Compound, Symmetry, Case, Functional, Remark, "Nearest-neighbour Cu–Se distance, charge state -4 [Å]", off-center displacement of Cu (charge state -4) [Å]
orthorhombic Sb2Se3, Pnma, "Cu on Sb's site, on the 4c site with 5 Se neighbours at a mean 2.84 Å", HSE06, this charge state isn't settled, 2.38, 0.93